formula & system & functional & remark & result \\
\hline
the gas-phase dissociation GeMeBr⁺ → GeMe⁺ + Br & - & ωB97M-V//ωB97X-D3(BJ) & not checked against measurements & E$_{diss}$ at 0 K 1.73 eV \\
reaction AlCpCl* → Al(Cp)* + Cl* on Al/Co-terminated CoAl(110) & - & RPBE//rev-vdW-DF2 & this method puts whole depositions too far uphill & ΔE$_{rxn}$ (species adsorbed separately) -0.14 eV \\
AlHCp adsorbed on Al/Sc-terminated Al3Sc(111) & - & r²SCAN+rVV10//rev-vdW-DF2 & the same calculation in rev-vdW-DF2 missed its lab check & formation energy with Al(s), CH$_{4}$(g) and H$_{2}$(g) as reference states 5.35 eV \\
β-Si$_{3}$N$_{4}$(0001) slab capped with 6.0 NH$_{2}$/nm² and 6.0 NH/nm² & etch step (*N)SnF3 + HCl(g) → *NH + SnClF3(g) (HCl breaking the last Sn-N back bond; once the site has reacted with 2 HF; Sn in place of the reacting Si atom; the site also has a dative bond to *NH; the site also has a dative bond to *NH2), 1.50 nm² surface cell & HSE06-D3(BJ)//r²SCAN+rVV10 & not checked against measurements & initial-state adsorption energy E$_{ad}$ (negative for binding) -0.57 eV; reaction energy from separated reactants to separated products 0.84 eV; reaction energy ΔE$_{r}$ (free reactants to adsorbed products, desorption excluded) -1.21 eV; energy required to desorb the volatile reaction product 2.05 eV \\